Computed values

[DFT (PBEsol)] Nb3V4Sn2(11-20) slab in P-3m1, 9.0 Å thick film: workfunction = 4.35 eV
[DFT (PBEsol)] Sc4RhGa3, (110) film, about 9 Å thick, with Al for the outermost Ga: workfunction = 3.89 eV